LDA run on cubic Nb-Co-Rh compound Nb6CoRh [Pm-3, No. 200] finished: density of states within about 0.2 eV of the Fermi energy = 0.859 states/eV per atom
AM05 run on PdPt2AgO6 [Cmmm] finished: density of states within about 0.2 eV of the Fermi energy = 0.373 states/eV per atom
r2SCAN+rVV10 run on NiCuAl2 [Cmme], on the lattice of IrCuAl2 finished: density of states within about 0.2 eV of the Fermi energy = 0.352 states/eV per atom
r2SCAN-L run on tetragonal V-Cu-Os compound V5CuOs4 [P4/mmm, No. 123] finished: density of states within about 0.2 eV of the Fermi energy = 1.264 states/eV per atom
PBEsol run on cubic Ti-Fe-In compound TiFe4In [F-43m, No. 216] (remark: doubtful) finished: density of states within about 0.2 eV of the Fermi energy = 0.691 states/eV per atom, DOS spin polarization near E_F = 5.72 %, VRH shear modulus G = 87.47 GPa, isotropic Young's modulus in the Voigt–Reuss–Hill (VRH) scheme = 225.5 GPa, elastic stiffness constant C11 = 276.9 GPa, elastic stiffness constant C12 = 128.4 GPa
r2SCAN run on trigonal Au-Pd-In-Sn compound AuPd2InSn4 [P-3m1, No. 164] finished: density of states within about 0.2 eV of the Fermi energy = 0.376 states/eV per atom
PBEsol run on Sc2SbSe [R-3m], -1.2% biaxial strain in the (11-20) plane finished: density of states within about 0.2 eV of the Fermi energy = 0.475 states/eV per atom, avg. Fermi velocity v_F = 4.916 10⁵ m/s, energy relative to the unstrained structure = 3.079 meV atom⁻¹, average of the two in-plane principal stresses (tension taken as positive) = -1.906 GPa
r2SCAN run on AgSn2Sb [R-3m], -1.5% biaxial strain in the (0001) plane finished: density of states within about 0.2 eV of the Fermi energy = 0.384 states/eV per atom, avg. Fermi velocity v_F = 10.30 10⁵ m/s, energy relative to the unstrained structure = 1.828 meV atom⁻¹, average of the two in-plane principal stresses (tension taken as positive) = -0.660 GPa
r2SCAN run on tetragonal nickel copper zinc selenide NiCuZn2Se4 [I-42m, No. 121] finished: density of states within about 0.2 eV of the Fermi energy = 0.663 states/eV per atom
vdW-DF3-opt2 run on A15 Nb3Pt [Pm-3n], -2% biaxial strain in the (110) plane finished: density of states within about 0.2 eV of the Fermi energy = 1.248 states/eV per atom
rVV10 run on UPd4Al [F-43m] (remark: doubtful: a missing or small moment may come from starting with too little spin, or none) finished: density of states within about 0.2 eV of the Fermi energy = 2.757 states/eV per atom
LAK run on V2Re2Mo3 [C2/m] finished: density of states within about 0.2 eV of the Fermi energy = 0.519 states/eV per atom
HSE06 run on tetragonal ditantalum silicide [I4/mcm, No. 140], -0.8% [100] uniaxial strain finished: density of states within about 0.2 eV of the Fermi energy = 0.379 states/eV per atom, energy relative to the unstrained structure = 0.890 meV atom⁻¹, uniaxial stress (tension positive) = -1.941 GPa
mBEEF run on hexagonal hafnium zirconium iron antimonide Hf3Zr3FeSb2 [P-62m, No. 189] finished: density of states within about 0.2 eV of the Fermi energy = 0.998 states/eV per atom
WC run on orthorhombic SrCuO2, at 5 GPa finished: density of states within about 0.2 eV of the Fermi energy = 0.168 states/eV per atom
PBEsol run on CsCl-type CoGa, at 5 GPa finished: density of states within about 0.2 eV of the Fermi energy = 0.679 states/eV per atom, avg. Fermi velocity v_F = 2.705 10⁵ m/s
HISS run on tetragonal Ti-Cu compound Ti2Cu3 [I4/mmm, No. 139], +1% biaxial strain in (001), no Poisson relaxation finished: density of states within about 0.2 eV of the Fermi energy = 0.367 states/eV per atom, DOS spin polarization near E_F = -13.59 %
MS1 run on tetragonal Mg-La-Ga compound Mg4LaGa3 [P4/mmm, No. 123] finished: density of states within about 0.2 eV of the Fermi energy = 0.360 states/eV per atom
PBEsol run on hexagonal Mo-Pt compound Mo3Pt2 [P63/mmc, No. 194] finished: density of states within about 0.2 eV of the Fermi energy = 1.294 states/eV per atom
BEEF-vdW run on monoclinic Ta-Ru compound Ta5Ru [C2/m, No. 12] finished: density of states within about 0.2 eV of the Fermi energy = 0.710 states/eV per atom
r2SCAN run on tetragonal Au-Cu-Bi compound Au4CuBi4 [I-42m, No. 121], at 6 GPa finished: density of states within about 0.2 eV of the Fermi energy = 0.430 states/eV per atom
PBEsol run on IrPd2 [I4/mmm] finished: density of states within about 0.2 eV of the Fermi energy = 1.773 states/eV per atom, avg. Fermi velocity v_F = 3.225 10⁵ m/s
v2-sregTM run on Mo2NiAs [P21/m] finished: density of states within about 0.2 eV of the Fermi energy = 0.552 states/eV per atom
LDA run on cubic ruthenium [Fm-3m, No. 225], -1% (111) biaxial strain finished: density of states within about 0.2 eV of the Fermi energy = 1.004 states/eV per atom, avg. Fermi velocity v_F = 7.212 10⁵ m/s, energy relative to the unstrained structure = 6.861 meV atom⁻¹, average of the two in-plane principal stresses (tension taken as positive) = -8.314 GPa
HSE06 run on NbSnPtTe6 [R3], +2% biaxial strain in the (0001) plane finished: density of states within about 0.2 eV of the Fermi energy = 0.358 states/eV per atom
vdW-DF-cx run on rhombohedral Mn-Ir-Al compound MnIr2Al4 [R-3m, No. 166] finished: density of states within about 0.2 eV of the Fermi energy = 0.334 states/eV per atom, DOS spin polarization near E_F = -19.99 %, maximum local spin moment = 2.977 μ_B
r2SCAN+rVV10 run on orthorhombic titanium monoselenide [Pnma, No. 62] finished: density of states within about 0.2 eV of the Fermi energy = 0.523 states/eV per atom
SG4 run on Sc3CoGa3Ge2 [P-62m] finished: density of states within about 0.2 eV of the Fermi energy = 0.308 states/eV per atom
PBEsol run on monoclinic gold lead phosphide AuPb4P2 [C2/m, No. 12] finished: density of states within about 0.2 eV of the Fermi energy = 0.364 states/eV per atom
PBEsol run on monoclinic cobalt ruthenium silicide Co3Ru2Si5 [C2/m, No. 12] finished: density of states within about 0.2 eV of the Fermi energy = 0.303 states/eV per atom
LDA run on cubic Mg-Mn-Ir-Pt compound MgMnIrPt [F-43m, No. 216] (remark: not the ground state) finished: density of states within about 0.2 eV of the Fermi energy = 0.565 states/eV per atom, avg. Fermi velocity v_F = 1.899 10⁵ m/s, DOS spin polarization near E_F = 86.07 %, maximum local spin moment = 3.211 μ_B
TM run on Cr8Al [C2/m], on the lattice of V8Al finished: density of states within about 0.2 eV of the Fermi energy = 0.928 states/eV per atom